* InAgAu2Sb (space group P3m1), Sb(In)^{0}, simulation box of 30 atoms: OFR2 density of states within about 0.4 eV of the Fermi level 0.394 states/eV per atom
* HfZrNi2Ge4 (space group P4mm), W substituting for Zr, 1 in 4: HSE12 density of states within about 0.4 eV of the Fermi level 0.392 states/eV per atom
* MgCuIn4 (space group I4/mcm), Cd substituting for Mg, 1 in 4: HSE03 density of states within about 0.4 eV of the Fermi level 0.283 states/eV per atom
* LiFePb2O6 (space group R3), neutral Li vacancy, 40-atom cell: hybrid DFT (HSE06) density of states within about 0.4 eV of the Fermi level 0.082 states/eV per atom, spin polarisation near the Fermi level -8.33 %, net spin moment of the cell 5.942 μB, largest spin moment on one atom 1.758 μB
* Cr3Si-type Mo3Si, Ta(Mo), 1-in-24 replacement: DFT-PBEsol density of states within about 0.4 eV of the Fermi level 0.475 states/eV per atom
* Al13Co4 (space group Pnnm), Si(Al) (site 8 of 15), 1-in-78 replacement: DFT-PBEsol density of states within about 0.4 eV of the Fermi level 0.325 states/eV per atom
* Pd2SrSb (space group Pnma): DFT (LDA) density of states within about 0.4 eV of the Fermi level 0.335 states/eV per atom
* GaFeMn2C (space group P2/m), B(C), 1-in-6 replacement: DFT-PBEsol (remark: doubtful: it relaxed to a cell whose proportions differ from the given one's by over 8%) density of states within about 0.4 eV of the Fermi level 0.852 states/eV per atom, spin polarisation near the Fermi level -26.28 %, net spin moment of the cell 20.65 μB, largest spin moment on one atom 1.334 μB
* Al3MnV12 (space group Pmmm), Va(Al)^{0} (site 2 of 2), simulation box of 32 atoms: hybrid DFT (HSE06) density of states within about 0.4 eV of the Fermi level 0.824 states/eV per atom
* Mn2N (space group P-31m), O(N) (site 1 of 2), 1-in-9 replacement: DFT (r2SCAN) density of states within about 0.4 eV of the Fermi level 0.544 states/eV per atom, spin polarisation near the Fermi level 7.90 %, net spin moment of the cell 46.5 μB, largest spin moment on one atom 2.764 μB
* V2Ti5C3 (space group R-3m), O(C) (site 1 of 2), 1-in-12 replacement: hybrid DFT (HSE06) (remark: doubtful: the cells may differ in a second way, such as a distortion that only some of them made, so their differences needn't come from the stated change) density of states within about 0.4 eV of the Fermi level 0.508 states/eV per atom
* NiAgCu6 (space group Pm), neutral Ag vacancy, 32-atom cell: DFT-PBEsol density of states within about 0.4 eV of the Fermi level 0.472 states/eV per atom
* In5Ti2 (space group P4/mbm): DFT-PBEsol density of states within about 0.4 eV of the Fermi level 0.668 states/eV per atom
* ZrHf2Al4C6 (space group R3m), Pb(Al) (site 3 of 4), 1-in-16 replacement: DFT-PBEsol density of states within about 0.4 eV of the Fermi level 0.132 states/eV per atom
* AlTi3CN MAX phase (space group P-3m1): DFT-PBEsol density of states within about 0.4 eV of the Fermi level 0.402 states/eV per atom
* L12 Ru3Nb, Hf(Ru), 1-in-24 replacement: DFT (LDA) density of states within about 0.4 eV of the Fermi level 1.081 states/eV per atom
* Ni3Mg2Si Laves phase, N(i)^{0}, simulation box of 24 atoms: DFT-PBEsol density of states within about 0.4 eV of the Fermi level 0.461 states/eV per atom
* In2ZrHfN4 (space group Imma): r2SCAN+SOC density of states within about 0.4 eV of the Fermi level 0.170 states/eV per atom
* AgAu2RhMg4 (space group R-3m), Sn(Mg) (next to 3 Ag, 4 Au, 6 Mg and 1 Rh), 1-in-16 replacement: rev-vdW-DF2 density of states within about 0.4 eV of the Fermi level 0.303 states/eV per atom
* CoNi4 (space group R-3m): DFT-PBEsol density of states within about 0.4 eV of the Fermi level 1.344 states/eV per atom, spin polarisation near the Fermi level -64.30 %, largest spin moment on one atom 1.693 μB
* Ba4SrCa2 (space group R-3m), Ta substituting for Ca, 25% Ta: DFT-PBEsol density of states within about 0.4 eV of the Fermi level 1.560 states/eV per atom
* CuIr3 (space group P4/mmm): DFT-PBEsol density of states within about 0.4 eV of the Fermi level 0.795 states/eV per atom
* L12 PtNi3 (space group Pm-3m), Re substituting for Pt, 1 in 8: DFT (r2SCAN) density of states within about 0.4 eV of the Fermi level 1.183 states/eV per atom, spin polarisation near the Fermi level -53.79 %, largest spin moment on one atom 0.857 μB
* Te3As4 (space group C2/m): PBEsol+D3 density of states within about 0.4 eV of the Fermi level 0.199 states/eV per atom